DFT results

P-for-Ni substitution at the Σ9 (221)[1-10] STGB of CsCl-type NiAl, solute replacing Ni at 2.8 Å from the GB plane, coverage of 1 atom per 0.74 nm² by r2SCAN meta-GGA (remark: not checked against measurements) => bulk-to-segregation-site energy difference for the solute, substitutional in bulk NiAl as reference (negative = exothermic segregation) -1.17 eV